Simulation summary

[r²SCAN] KICl4 (space group No. 140): E_form = -0.99 eV/atom; vs measured: KICl4 (monoclinic, H0_10, P21/c): formation enthalpy -570 kJ/mol, or -0.985 eV/atom (298 K)
[r2SCAN+rVV10] PdCa2H4 (space group No. 139): plasma frequency spread Δωp (max − min) = 1.88 eV
[r²SCAN] ZnCuNi (space group No. 25): magnetic moment = 0.00 μ_B/atom
[r2SCAN+rVV10] K3AuSn4 (space group Pmmn): density = 4.66 g/cc, atomisation energy per atom = 2.93 eV/atom
[r2SCAN+U+rVV10] CrMnCsBr6 (space group No. 216): E_form = -1.19 eV/atom
[r²SCAN] Ca2O (space group R-3m): E_form = -1.96 eV/atom
[r2SCAN+rVV10] MgCdSi2As4 (space group I-4): density = 4.37 g/cc, energy above the convex hull of competing phases = -1 meV atom⁻¹, atomisation energy per atom = 3.43 eV/atom
[r2SCAN+rVV10] SiSeS (space group No. 33): density = 3.28 g/cc, atomisation energy per atom = 4.12 eV/atom; vs measured: SiSeS (phase not stated): density 2.63 g/cm³ (orthorhombic, shock-synthesised)